Calculated properties

## PbBi2Ta2O9 in I4/mmm
DFT (r2SCAN) results
hole effective mass (harmonic mean over directions): 0.840 mₑ
median photon energy hν for optical transitions: 6.580 eV

## sodalite-type Sr4Al6O12Te
DFT (PBEsol) results
remark: doubtful
hole effective mass (harmonic mean over directions): 4.188 mₑ

## Mg4CdZnS6 in P2/m, at a pressure of 8 GPa
DFT (r2SCAN) results
hole effective mass (harmonic mean over directions): 0.728 mₑ

## RhC6N6H3 in P-31m, lattice parameters set to CoC6N6H3 values
hybrid DFT (HSE06) results
remark: doubtful
hole effective mass (harmonic mean over directions): 3.367 mₑ

## Al7As4Sb3 in R3
rVV10 results
hole effective mass (harmonic mean over directions): 0.183 mₑ

## 3C-SiC, under biaxial strain of +1% in the (111) plane
AM05 results
hole effective mass (harmonic mean over directions): 0.513 mₑ
total energy per atom referenced to zero strain: 3.564 meV/atom
average in-plane stress (tensile positive): 5.692 GPa
observed: unstrained SiC (3C, F-43m): hole mass 0.45 m_e

## RbYBiH in R3m
HSE12s results
remark: doubtful
hole effective mass (harmonic mean over directions): 1.661 mₑ

## PbCdSeTe in P-4m2
HLE17 results
hole effective mass (harmonic mean over directions): 0.790 mₑ